Simulation summary

According to LDA, a freestanding sheet of WSeTe (remark: doubtful) has an EA of 4.06 eV.
At the RPBE level, a freestanding sheet of SnGeBi4Te8 (remark: doubtful) shows an EA of 4.89 eV.
At the LDA level, a sheet of CdCl2 (+3% uniaxial strain in its plane, at right angles to a shortest lattice vector) shows an EA of 4.36 eV.
At the HSE06@PBE level, a sheet of ZrNBr (-2% biaxial strain in its plane) shows an EA of 3.49 eV.
At the HSE06 level, a freestanding sheet of HfSSe (remark: doubtful) shows an EA of 4.74 eV.
At the LDA level, a freestanding sheet of MoS3 shows an EA of 5.42 eV.
According to HSE06, a sheet of PbO has an EA of 1.75 eV.
According to PBEsol, a freestanding sheet of Bi3SbS6 (remark: doubtful) has an EA of 5.35 eV.
At the optB88-vdW level, a freestanding sheet of Bi2S3 shows an EA of 5.50 eV.
According to revPBE, a freestanding sheet of Hf2Ti2S4TeSe3 (uniaxial strain ε_xx = +1.5%, x ∥ shortest lattice vector) (remark: doubtful) has an EA of 5.24 eV.
At the PBEsol level, a freestanding sheet of SnPbSSe (remark: doubtful) shows an EA of 2.91 eV.
According to PBEsol, a sheet of GeSb2SeTe3 (+1% uniaxial strain along a shortest lattice vector) (remark: doubtful) has an EA of 5.31 eV.